Computed values

r²SCAN+rVV10//rev-vdW-DF2 run on dissociation of adsorbed (CH3)2NNH2 to adsorbed N(CH3)2 and NH2 on the Ru(0001) surface with CO preadsorbed at a coverage of 9.8 nm⁻², 1.02 nm² cell (remark: the same calculation in rev-vdW-DF2 missed its lab check on clean surfaces' barriers; the layer rearranges into a higher form than its reference, and a lower one may exist) finished: activation barrier from the adsorbed reactant = 1.17 eV, energy of the transition state less that on the clean surface, both relative to the gas = 1.02 eV
RPBE//rev-vdW-DF2 run on reaction Cu(hfac)(vtms)* → Cu(hfac)* + vtms* on Al-terminated θ-CuAl2(001) precovered with 21.9 Cu per nm², 1.83 nm² cell, hfac: hexafluoroacetylacetonate, vtms: vinyltrimethylsilane, SiC5H12 (remark: the surface itself rearranges; the layer rearranges into a lower form than its reference; it may split as it lands; counts from the reactant's rearranged layer; the layer is metastable; the reactant is unbound in this method, so this means little) finished: activation barrier from the adsorbed reactant = 0.48 eV
rev-vdW-DF2 run on CH3F* → CH3* + F*, Al/Cu-terminated η2-CuAl(001), axes b < c < a (remark: this method missed its lab check) finished: activation barrier from the adsorbed reactant = 0.38 eV, energy of the transition state relative to the gas-phase reactant = 0.00 eV
optB88-vdW//rev-vdW-DF2 run on Cl-loss step SiBrCl2* → SiBrCl* + Cl* on the ScSi(010) slab (Sc/Si-terminated, bulk cell edges c < a < b) (remark: the same calculation in rev-vdW-DF2 missed its lab check; the barrier may be too low, as DFT didn't follow the whole path) finished: activation barrier from the adsorbed reactant = 0.07 eV
RPBE//rev-vdW-DF2 run on the reaction AlH(dmap)* → AlH* + dmap* on Al-terminated NiAl(100), dmap: 1-dimethylamino-2-propoxide finished: activation barrier from the adsorbed reactant = 1.46 eV
RPBE//rev-vdW-DF2 run on SiH4(ads) → SiH3(ads) + H(ads) on tetragonal WSi2(112) (Si termination, Si precoverage 14.5 nm⁻²), 1.24 nm² cell (remark: the surface itself rearranges; the layer rearranges into a lower form than its reference; an adsorbed state may be short-lived; the search may have missed a lower arrangement of the layer) finished: activation barrier from the adsorbed reactant = 0.54 eV
rev-vdW-DF2 run on Si2H6* → 2SiH3* step on Si-terminated NbSi2(10-12) + 9.1 Cl/nm², 1.53 nm² cell (remark: this method missed its lab check on clean surfaces' barriers; the surface itself rearranges; the layer rearranges into a lower form than its reference; an adsorbed state may be short-lived; it may split as it lands; the layer has a lower arrangement that the search missed; counts from the reactant's rearranged layer; the top may be too high, as its layer is in a higher form than the reactant's; the search may have missed a lower arrangement of the layer; may include a further rebuilding of the surface; getting through the layer probably has a higher barrier; only an estimate, as no saddle converged) finished: activation barrier from the adsorbed reactant = 1.39 eV
RPBE//rev-vdW-DF2 run on the reaction CH2C(O)CHC(O)O* → CHC(O)CHC(O)O* + H* on Pt(111) finished: activation barrier from the adsorbed reactant = 1.14 eV
rev-vdW-DF2 run on MoO2Cl2* → MoOCl2* + O* on Mo(110) precovered with 3.6 C2H5/nm², 1.12 nm² cell (remark: this method missed its lab check on clean surfaces' barriers; the layer rearranges into a higher form than its reference, and a lower one may exist; it may split as it lands) finished: activation barrier from the adsorbed reactant = 0.09 eV
optB88-vdW//rev-vdW-DF2 run on the reaction Rh(CH2CHCH2)(CO)2* → Rh(CH2CHCH2)(CO)* + CO* on Rh(211) precovered with 7.5 O per nm², 1.07 nm² cell (remark: the same calculation in rev-vdW-DF2 missed its lab check on clean surfaces' barriers; the layer rearranges into a higher form than its reference, and a lower one may exist) finished: activation barrier from the adsorbed reactant = 0.30 eV, energy of the transition state relative to the gas-phase reactant = -1.99 eV
RPBE//rev-vdW-DF2 run on the reaction Zr(cyclo[C(CH2)CHCHCHCH])(CH3O)(MeCp)(CH3)* → Zr(CH3O)(MeCp)(CH3)* + cyclo[C(CH2)CHCHCHCH]* on Si-terminated ZrSi2(021) (axes c < a < b) finished: activation barrier from the adsorbed reactant = 1.66 eV
rev-vdW-DF2 run on the reaction CCHCHCC* → CHCHC* + C2* on Si/Ti-terminated Ti5Si3(0001) (remark: this method missed its lab check; the program warned about an electronic state) finished: activation barrier from the adsorbed reactant = 1.01 eV
rev-vdW-DF2 run on the reaction Al(N(CH3)2)Cl* → Al(N(CH3)2)* + Cl* on Al-terminated D023-ZrAl3(110) (remark: this method missed its lab check) finished: activation barrier from the adsorbed reactant = 0.59 eV
RPBE//rev-vdW-DF2 run on reaction Si2H6* → 2 SiH3* on Si-terminated C54-TiSi2(111) precovered with 15.4 F per nm², 1.36 nm² cell (remark: the surface itself rearranges; the layer rearranges into a lower form than its reference; it may split as it lands; the layer has a lower arrangement that the search missed; counts from the reactant's rearranged layer; the top may be too high, as its layer is in a higher form than the reactant's; may include a further rebuilding of the surface; only an estimate, as no saddle converged; the reactant is unbound in this method, so this means little) finished: activation barrier from the adsorbed reactant = 3.29 eV
RPBE//rev-vdW-DF2 run on bond scission of adsorbed CCCH2CH2C(O)O that gives CCCH2CHC(O)O* and H* on iridium (100) finished: activation barrier from the adsorbed reactant = 1.36 eV
optB88-vdW//rev-vdW-DF2 run on Si3H8* → SiH3SiH2* + SiH3* on TaSi2(10-12) with Si termination and a N(CH3)2 precoverage of 3.9 per nm², 1.53 nm² cell (remark: the same calculation in rev-vdW-DF2 missed its lab check on clean surfaces' barriers; an adsorbed state may be short-lived; it may split as it lands; the surface itself rearranges; the layer rearranges into a higher form than its reference, and a lower one may exist; only an estimate, as no saddle converged) finished: activation barrier from the adsorbed reactant = 1.50 eV
rev-vdW-DF2 run on reaction Pt(CH3)2(CO)2* → Pt(CH3)(CO)2* + CH3* on Si-terminated PtSi(011) (axes b < a < c) precovered with 5.7 Cl per nm², 1.58 nm² cell (remark: this method missed its lab check on clean surfaces' barriers; the surface itself rearranges) finished: activation barrier from the adsorbed reactant = 1.81 eV
r²SCAN+rVV10//rev-vdW-DF2 run on the reaction Hf(N(CH3)2)Cp(NH)* → Hf(HN(CH3)2)CpN* on Hf/N-terminated HfN(100) (remark: the same calculation in rev-vdW-DF2 missed its lab check) finished: activation barrier from the adsorbed reactant = 2.88 eV
RPBE//rev-vdW-DF2 run on elementary step SiIOH* + * → OH* + SiI* on Si-terminated Mo5Si3(110) (remark: the barrier may be too low, as DFT didn't follow the whole path) finished: activation barrier from the adsorbed reactant = 0.89 eV
RPBE//rev-vdW-DF2 run on H2* → 2 H* on Al-terminated Al3Ti(110) with 11.4 Cl atoms per nm² preadsorbed, 1.4 nm² cell (remark: the surface itself rearranges; an adsorbed state may be short-lived; the layer has a lower arrangement that the search missed; the barrier may be far too high, as the path may not begin at the reactant's lowest pose; may include a further rebuilding of the surface; a lower path may have been missed; DFT didn't follow the whole path) finished: activation barrier from the adsorbed reactant = 1.03 eV
RPBE//rev-vdW-DF2 run on reaction Al(CH3)* → Al* + CH3* on Al/Rh-terminated RhAl(110) precovered with 5.9 Al(CH3) per nm², 1.01 nm² cell (remark: the barrier may be too high, as the path starts above the reactants' lowest state; the saddle has no imaginary mode on a rigid slab) finished: activation barrier from the adsorbed reactant = 2.06 eV, energy of the transition state less that on the clean surface, both relative to the gas = 1.69 eV
r²SCAN+rVV10//rev-vdW-DF2 run on the reaction SiCl4* → SiCl3* + Cl* on Ni/Si-terminated NiSi(111) precovered with 6.9 Cl per nm², 1.16 nm² cell (remark: the same calculation in rev-vdW-DF2 missed its lab check on clean surfaces' barriers; the saddle has no imaginary mode on a rigid slab; the saddle is mainly another motion than the bond's breaking) finished: activation barrier from the adsorbed reactant = 2.23 eV, energy of the transition state relative to the gas-phase reactant = 1.83 eV, energy of the transition state less that on the clean surface, both relative to the gas = 1.66 eV
r²SCAN+rVV10//rev-vdW-DF2 run on SiClI3* → SiClI2* + I* on Si-terminated HfSi(210) (b < c < a) (remark: the same calculation in rev-vdW-DF2 missed its lab check; an adsorbate has partly split; a pose with a barely broken bond is lower; it probably has a faster way to split) finished: activation barrier from the adsorbed reactant = 0.03 eV
RPBE//rev-vdW-DF2 run on SiH2I2(a) → SiH2I(a) + I(a) on Si-terminated t-MoSi2(112) predosed to a coverage of 6.5 Br atoms/nm², 1.24 nm² cell (remark: the surface itself rearranges; the layer has a lower arrangement that the search missed; the barrier may be too high, as the path starts above the reactants' lowest state; the layer rearranges into a higher form than its reference, and a lower one may exist; the reactant is unbound in this method, so this means little) finished: activation barrier from the adsorbed reactant = 3.26 eV
r²SCAN+rVV10//rev-vdW-DF2 run on decomposition of adsorbed CH2CHCH2 to adsorbed CH2CCH2 and adsorbed H on silicon-terminated NiSi2(111) with 2.6 preadsorbed silicon atoms per square nanometer, 1.15 nm² cell (remark: the same calculation in rev-vdW-DF2 missed its lab check on clean surfaces' barriers; the surface itself rearranges) finished: activation barrier from the adsorbed reactant = 1.52 eV, reverse activation barrier from the separately adsorbed products = 1.68 eV, energy of the transition state less that on the clean surface, both relative to the gas = 0.30 eV
rev-vdW-DF2 run on the reaction CoCp(CO)2* → Co(CO)2* + (Cp)* on Si-terminated CoSi2(111) precovered with 3.4 (Cp) per nm², 1.49 nm² cell (remark: this method missed its lab check on clean surfaces' barriers; the barrier may be far too high, as the path may not begin at the reactant's lowest pose; the layer rearranges into a higher form than its reference, and a lower one may exist; the search may have missed a lower arrangement of the layer; DFT didn't follow the whole path) finished: activation barrier from the adsorbed reactant = 1.96 eV, energy of the transition state relative to the gas-phase reactant = 1.31 eV
rev-vdW-DF2 run on reaction OH* → H* + O* on Ru/Si-terminated CsCl-type RuSi(110) precovered with 10.3 O per nm², 0.97 nm² cell (remark: this method missed its lab check on clean surfaces' barriers; the surface itself rearranges; the layer rearranges into a lower form than its reference; the layer has a lower arrangement that the search missed; counts from the reactant's rearranged layer; may include a further rebuilding of the surface; the barrier may be too low, as DFT didn't follow the whole path) finished: activation barrier from the adsorbed reactant = 1.19 eV
RPBE//rev-vdW-DF2 run on bond scission of adsorbed Al(CH3)Cl that gives Al(CH3)* and Cl* on nickel (111) (remark: the saddle is mainly another motion than the bond's breaking) finished: activation barrier from the adsorbed reactant = 0.12 eV
rev-vdW-DF2 run on reaction RuCp2* → Ru(Cp)* + (Cp)* on Al-terminated RuAl(100) precovered with 5.0 C2H5 per nm², 1.61 nm² cell (remark: this method missed its lab check on clean surfaces' barriers; a lower path may have been missed; DFT didn't follow the whole path) finished: activation barrier from the adsorbed reactant = 3.10 eV, energy of the transition state relative to the gas-phase reactant = 2.65 eV
optB88-vdW//rev-vdW-DF2 run on bond scission of adsorbed CH3CH(CH3)O that gives CH3C(CH3)O* and H* on cobalt (0001) (remark: the same calculation in rev-vdW-DF2 missed its lab check) finished: activation barrier from the adsorbed reactant = 0.98 eV
optB88-vdW//rev-vdW-DF2 run on reaction Al(EtCp)Cl* → Al(EtCp)* + Cl* on Al-terminated Ni2Al3(10-11) (remark: the same calculation in rev-vdW-DF2 missed its lab check) finished: activation barrier from the adsorbed reactant = 0.20 eV
optB88-vdW//rev-vdW-DF2 run on reaction W((CH3)3CN)* → W(CH3C(CH2)(CH3)N)* + H* on W(110) (remark: the same calculation in rev-vdW-DF2 missed its lab check; a bond is so stretched that an adsorbate may be little more than its pieces; a ligand is bound by another atom than usual; the barrier may be too low, as DFT didn't follow the whole path) finished: activation barrier from the adsorbed reactant = 0.75 eV